Computed values

one-shot HSE06 on r2SCAN+rVV10 orbitals and geometries predicts that a freestanding (101)-oriented HfO2 thin film 8 cation layers thick, cut from the ferroelectric orthorhombic Pca2_1 phase (polar along c, each face carrying 3 H2O per 36 Å² surface cell) (remark: this method missed its lab check; it may have no barrier to the lower form; sensitive to the arrangement of H; only metastable; the k-mesh can miss a band edge) has an ionisation energy I from bulk Ev at the surface with positive bound charge of 5.18 eV and a bulk-referenced ionization potential of the negatively polarized surface of 8.27 eV.